Simulation summary

the reaction of HCl with the aluminum silicate model compound Al(OH)2(H2O)-OSi(OH)3 to break the Al–O bond under aqueous conditions (route starting with metal binding of the new group, in 1 M pre-associated etchant with 3 extra explicit solvent waters) was studied in PBE0-D3(BJ)/SMD//B3LYP-D4 (remark: this method missed its lab check; the change with temperature is unreliable; the metal has fewer neighbors than in many solids, so may react far more easily than its film; the metal may hold too few waters; ωB97M-V's barriers on metals are below measured ones; forms with a further bridge, which can be much lower, were left out), where its log10 of the Eyring rate per bond in s⁻¹ (80 °C, 1 mol/L of preassociated etchant) equals 5.1.

the Ge-Si oxidation reaction of GeH(GeH3)(SiH3)-SiH3 (a molecular model of SiGe) with aqueous peroxyacetic acid (3 extra explicit waters, c(etchant) = 1 mol/L, oxidation in one step) was studied in ωB97M-V/C-PCM//B3LYP-D4 (remark: this method missed its lab check; the change with temperature is unreliable; ωB97M-V's barriers for Ge and SiGe are far above those from measured etch rates), where its log10 of the Eyring rate per bond in s⁻¹ (80 °C, 1 mol/L of etchant) equals -8.0.